* SrCa2Mg2 intermetallic (#11): r2SCAN meta-GGA net magnetic moment 0.0 μB/atom
* D019 Mn3Ge: r2SCAN meta-GGA states at the Fermi level 0.59 per eV per atom